DFT results

Within r2SCAN+rVV10, WSSe bilayer sliding from AbA BcB to AbA CaC stacking, lower layer S-W-Se and upper layer Se-W-S from the bottom (in-plane lattice strained -4% along both axes, site letters run upward, cations lowercase and anions uppercase) (remark: not checked against measurements) is found to have an E_barrier/A for interlayer sliding of 1.260 meV/Å², a maximum interlayer shear stress of 353 MPa, a 2D elastic stiffness constant C11 of the monolayer of 196.0 N/m and a 2D elastic stiffness constant C12 of the monolayer of 38.0 N/m.